First-principles data

Formula & Symmetry & Method & Result \\
\hline
calcium manganese oxide Ca2Mn2O5 & Ima2, no. 46 & r2SCAN+U & Js 0.85 T; electron spin polarisation at εF 100 % \\
niobium nickel silicide NbNi15Si4 & P4/mmm, no. 123 & DFT-r2SCAN & unscreened plasma energy of the conduction electrons 1.94 eV; minimum Drude plasma frequency over polarization directions 1.22 eV; lowest bulk plasmon energy 19.32 eV; plasmonic quality factor −ε1/ε2 at 633 nm 0.28; solar absorptance αs (opaque) 36 %; T_lum (film thickness 10 nm) 17 % \\
Pb2VO10Se3 & P21/c, no. 14 & r2SCAN+U & average Bader volume of Pb 22.0 Å3; average Bader volume of V 7.3 Å3; average Bader volume of Se 14.5 Å3; average Bader volume of O 14.3 Å3 \\
Cr(C3H6O)2(SCN)2 & P-1, no. 2 & r2SCAN+rVV10 & mean Bader charge on nitrogen atoms -1.48 e; mean Bader charge on hydrogen atoms 0.07 e; mean Bader charge on chromium atoms 1.55 e; mean Bader charge on carbon atoms 0.33 e; mean Bader charge on oxygen atoms -1.24 e; mean Bader charge on sulfur atoms 0.19 e \\